Simulation summary

Within PBE, KMo3Se3 in P63/m, No. 176 is found to have a volume of 24.2 Å3/atom. Within HSE06, SrSc2Se4 in Pnma, No. 62 is found to have a calculated E_g (direct) of 1.66 eV. In3SnI5 in P-3m1, No. 164 was studied in TASK, where its calculated min. direct gap minus E_g (TASK mGGA) equals 0.00 eV. Within band alignment in G0W0 (on r²SCAN's bands), the (1-10) surface of V2Mo2O11 in P-1 is found to have a G₀W₀ ionisation potential (IP) of 8.81 eV and a G0W0 electron affinity of the most stable surface of 6.04 eV. GaAs, doped with 10^18 cm⁻³ Zn, grown at 1000 °C with anion share 0 and 10^−3.5 bar of hydrogen, annealed at 350 °C was studied in our DFT code (r²SCAN), where its log10 of the p-type carrier density in 1/cm³ equals 18.17, its acceptor ionisation energy equals 0.0222 eV and its supersaturation of the dopant equals -0.908 eV. Ga in Ag at 415 °C and −1.2 GPa was studied in PBEsol energies in the five-frequency model (remark: positive pressure is hydrostatic tension), where its activation energy E_a of the impurity diffusion coefficient equals 1.68 eV. SrCuSb in P63/mmc, No. 194 was studied in r2SCAN, where its total magnetic moment per atom equals 0.00 Bohr magnetons per atom. Mg5Ni3Si4 in Pm, No. 6 was studied in LDA, where its theoretical density equals 3.86 g/cc and its N(E_F) equals 0.38 per eV per atom. NbICl in F-43m, No. 216 was studied in HSE06+D3, where its heat of formation equals -0.94 eV atom⁻¹. Within r²SCAN+rVV10, K3TeCl in Pnma, No. 62 is found to have a theoretical density of 2.44 g/cc, a formation energy with respect to competing phases of 39 meV atom⁻¹ and a cohesion energy of 2.92 eV atom⁻¹. Cs3ScICl5 in Cc, No. 9 was studied in r²SCAN+rVV10, where its heat of formation equals -2.34 eV atom⁻¹. Within PBE, LaPtGe in I41md, No. 109 is found to have a heat of formation of -1.09 eV atom⁻¹. NbN on nitride planes Al·Al·Al·Al·Ga·Al·Al·Al·Ga·Al·Al on GaN at +0% strain, In in channel plane 5 was studied in our DFT code (LDA) (remark: planes in order from the GaN), where its 2DEG density equals 22.4 10¹²/cm², its ⟨Φ_B⟩ equals 1.53 eV, its min. buckling of a nitride atomic layer equals 0.55 Å, its depth of the 2DEG equals 9.42 Å and its intersubband spacing equals 0.845 eV. WB2P4(10-11) in P63mc, No. 186 was studied in r2SCAN (remark: may be polar), where its surface energy equals 2.18 J m⁻². Within VASP (PBEsol with hybrid band edges), a solid solution of 38 mol% CuAlS2 in CuGaS2, Zn-doped at a level of 10^15 cm⁻³, after growth at 740 °C with anion share 1 and Cu share 1 is found to have a log₁₀ of the charge carried by compensating defects in e per cm³ of 18.61 and a supersaturation of the dopant of -1.31 eV. HfTiN2 in Pmmn was studied in r2SCAN, where its calculated electronic band gap equals 0.00 eV. ZnBe2O3(010) in Cc, No. 9 was studied in r2SCAN, where its surface energy equals 1.34 J m⁻². Within r2SCAN, Tm3B2N4 in Immm, No. 71 (remark: 4f moments left out) is found to have a total magnetic moment per atom of 0.00 Bohr magnetons per atom. Within r²SCAN+rVV10, potassium trichloride in Pbca, No. 61 is found to have a STH level depth of 1.96 eV, an E_ST(h⁺) of 0.68 eV and an activation energy for hole hopping of 0.05 eV. Within Quantum ESPRESSO (PBE), 6 µm of 3C-BP, doped to 2e15 cm⁻³ (remark: an upper limit) is found to have a log10 tunneling leakage at breakdown of -20 A/cm². Within r2SCAN, Co2AlSi2 in P-3m1, No. 164 is found to have a total magnetic moment per atom of 0.00 Bohr magnetons per atom. sodium stannite(001) in C2/m, No. 12 was studied in vdW-DF-cx, where its ionization potential (IP) equals 4.60 eV. a crystal of InSe grown at anion share 0.6 and a temperature of 650 °C, with cadmium doping of 10^18 per cm³ was studied in our DFT code (r²SCAN), where its log10 of the p-type carrier density in 1/cm³ equals 17.77, its acceptor ionisation energy equals 0.0587 eV, its log₁₀ of the charge carried by compensating defects in e per cm³ equals 16.39 and its supersaturation of the dopant equals -0.0738 eV. Within r2SCAN, Nd2Ru2SnC in Immm, No. 71 (remark: 4f levels left out) is found to have a calculated electronic band gap of 0.00 eV. SrCaMgAs2 in Cmc21, No. 36 was studied in r²SCAN+rVV10, where its volume equals 26.2 Å3/atom. Si: the Si(001) surface with 2 P and 2 H added, structure b5d3bf was studied in our DFT code (PBEsol), where its energy referenced to the starting point equals -2.89 eV. Within r2SCAN, CsLiTl2O4 in R3m is found to have a heat of formation of -1.12 eV atom⁻¹. Within an optimally tuned hybrid (PBE-based, with a spin-orbit correction), ThBrF3 in Pnma, No. 62 is found to have an offset of the lowest direct gap above the band gap, calculated with the optimally tuned hybrid of 0.00 eV. Within r2SCAN, Li11Rh7Pd4Ga22 in C2/m, No. 12 is found to have a total magnetic moment per atom of 0.00 Bohr magnetons per atom. defect configuration 242953 of polar orthorhombic HfO2 in charge state +2, formed by introducing 2 oxygen, 1 zirconium and 2 hydrogen atoms and removing 1 hafnium was studied in our DFT code (PBEsol), where its energy referenced to the starting point equals -0.75 eV. Ti2InB2 in P-6m2, No. 187 was studied in PBE, where its theoretical density equals 5.91 g/cc, its formation energy with respect to competing phases equals -35 meV atom⁻¹, its cohesion energy equals 5.81 eV atom⁻¹ and its N(E_F) equals 0.29 per eV per atom. Ba2Ca2SnSbF in Cmcm, No. 63 (ion: Ca, by: vacancy, directions: 1) was studied in r²SCAN (on a learned potential's structures, which DFT didn't relax again where its forces were small, with any size correction from that potential's own relaxations), where its Ca vacancy migration barrier equals 0.44 eV.